DFT results

## Cu4LaSc (P6/mmm)
HSEsol results
electronic density of states near the Fermi level (within about 0.4 eV): 0.558 states/eV per atom

## cubic Hf3N4 (I-43d), Ti(Hf) center, 1 in 12
r2SCAN+rVV10 results
remark: doubtful: it includes the strain energy of another functional's geometry
substitution energy E_sub: 1.15 eV

## AgFe2Pd6 (C2/m), (001) surface plane, 7.6 Å film
EAM (force field) results
surface formation energy: 1.86 J m-2

## GdCuS2 (P21/c), (110) surface, 9.3 Å film
HSE06 results
ionization potential (IP): 5.19 eV